Calculated properties

r2SCAN+rVV10 gives antimony cluster (n = 2) on a monolayer MoSe2 support (lowest flat-lying form) a shortest Sb-Sb internuclear distance in the cluster of 2.49 Å, a shortest bond length to surface Se of 3.63 Å, a Bader net charge on the supported cluster (positive = electron-deficient) of 0.06 e, a total Hirshfeld spin moment of the cluster of 0.0 Bohr magnetons and a cluster–substrate binding energy excluding the relaxation of the detached cluster (positive = bound) of 0.36 eV.
r2SCAN+rVV10 gives Sb4 cluster on Ag(111) (lowest heaped or upright form) a shortest Sb-Sb internuclear distance in the cluster of 2.91 Å, a shortest bond length to surface Ag of 3.02 Å, a Bader net charge on the supported cluster (positive = electron-deficient) of 0.23 e, a total Hirshfeld spin moment of the cluster of 0.0 Bohr magnetons and a cluster–substrate binding energy excluding the relaxation of the detached cluster (positive = bound) of 1.98 eV.
r2SCAN+rVV10 predicts that a 2-atom Sb cluster on Al(111) (lowest flat-lying form) has a shortest Sb-Sb internuclear distance in the cluster of 2.99 Å, a shortest bond length to surface Al of 2.70 Å, a total Hirshfeld spin moment of the cluster of 0.0 Bohr magnetons and a cluster–substrate binding energy excluding the relaxation of the detached cluster (positive = bound) of 4.27 eV.
DFT-PBEsol gives Sb_2 on clean Ta-terminated θ-TaN(0001) (lowest flat-lying form) a shortest Sb-Sb internuclear distance in the cluster of 3.64 Å, a shortest bond length to surface Ta of 2.73 Å, a Bader net charge on the supported cluster (positive = electron-deficient) of -0.96 e, a total Hirshfeld spin moment of the cluster of 0.0 Bohr magnetons and a cluster–substrate binding energy excluding the relaxation of the detached cluster (positive = bound) of 9.31 eV.
r2SCAN+rVV10 gives a 6-atom Sb cluster on bare InP(110) (lowest flat-lying form) a shortest Sb-Sb internuclear distance in the cluster of 2.84 Å, a shortest bond length to surface P of 2.53 Å, a Bader net charge on the supported cluster (positive = electron-deficient) of 0.28 e, a total Hirshfeld spin moment of the cluster of 0.0 Bohr magnetons and a cluster–substrate binding energy excluding the relaxation of the detached cluster (positive = bound) of 7.61 eV.